## Co(acac)3 adsorbed on α-cristobalite SiO2(101) with 4.9 single silanols per nm², molecularly adsorbed at 0.61 per nm²
r²SCAN+rVV10 results
deformation energy of the surface: 0.38 eV
deformation energy of the adsorbate: 0.13 eV
interaction energy of the deformed adsorbate and surface: -1.93 eV
nonlocal dispersion term of the adsorption energy: -0.64 eV

## Mo(NMe2)4 adsorbed on Si(100)-(2×1), with one Cl on each dimer atom, molecularly adsorbed at 0.85 per nm²
r²SCAN+rVV10 results
remark: the gap nearly closes, so it's sensitive to the cell and method
deformation energy of the surface: 0.05 eV
deformation energy of the adsorbate: 0.04 eV
interaction energy of the deformed adsorbate and surface: -1.16 eV
nonlocal dispersion term of the adsorption energy: -0.47 eV